SiCP2 [P2_1] was studied in DFT (LDA) (remark: doubtful: it includes the strain energy of another functional's geometry), where its E − E(Pmn21 ordering) equals 24.48 meV per atom.
cementite-type Ni3C was studied in DFT (r2SCAN), where its electronic density of states near the Fermi level (within about 0.4 eV) equals 0.639 states/eV per atom and its energy difference ΔE with respect to the R-3c phase equals 31.09 meV per atom.
Zr5Al3 [I4/mcm] (uniaxially strained by -1.5% along [001]) was studied in EAM (force field), where its E_strain equals 1.742 meV per atom and its σ_uniaxial (tensile > 0) equals -1.743 GPa.
ordered Mg0.5Zn0.5S0.5Se0.5 [R3m] was studied in PET-OMAD-S (machine-learned potential), where its V/N equals 22.4 A^3/atom.
Within MACE-MPA-0 (machine-learned potential), ZrPd5Zn [P4/mmm] is found to have a bulk modulus of 137 GPa.
Ba2CaNbS6 [C2/m] (at 1 GPa) was studied in DFT (r2SCAN), where its electronic density of states near the Fermi level (within about 0.2 eV) equals 0.715 states/eV per atom.
MgSc2Ir [P4/mmm] was studied in OFR2, where its electronic density of states near the Fermi level (within about 0.2 eV) equals 0.578 states/eV per atom and its average Fermi velocity equals 3.998 10⁵ m/s.
Within hybrid DFT (HSE06), Hf4C3O [R-3m] is found to have an enthalpy of formation of -1.45 eV atom⁻¹.
Co8RuIr [P3m1] was studied in SevenNet-0 (machine-learned potential) (remark: without LO-TO splitting), where its top zone-centre optical mode equals 302 cm⁻¹.
Within GAM, ordered Si0.5Ge0.4Sn0.1 [Imm2] (P = 6 GPa) (remark: doubtful: the gap is so narrow that the bands may be crossed or inverted) is found to have a calculated minimum direct band gap of 0.104 eV.
Within sX-LDA, Cs3K2AgSb2 [R-3m] is found to have a calculated minimum direct band gap of 1.352 eV.
Sc4Pt3Zn [P4/mmm] ((001) biaxial strain, ε = +0.8%) was studied in DFT (r2SCAN), where its V/N equals 18.0 A^3/atom.
Within r2SCAN+D3(BJ), C12H4I4O2S4 [P-1] (P = 3 GPa) is found to have a longest center-to-vertex distance in the S coordination polyhedron of 1.720 Å and a ΔV/V0 of -12.87 %.
ordered Cd0.375Zn0.625Te [R3m] was studied in bond-order (force field), where its shear modulus (VRH average) equals 17.25 GPa, its E_Hill equals 45.80 GPa, its elastic stiffness constant C11 equals 63.08 GPa, its elastic stiffness constant C12 equals 32.25 GPa, its elastic stiffness constant C13 equals 31.95 GPa and its elastic stiffness constant C33 equals 82.42 GPa.
C6F8O4 [P-1] was studied in HSE06+D3(BJ), where its softest optical mode frequency at q = 0 (negative if unstable) equals 33.66 cm⁻¹.
Within DFT (PBEsol), YLi2Ga2 [I4/mmm] is found to have an electronic density of states near the Fermi level (within about 0.2 eV) of 0.477 states/eV per atom.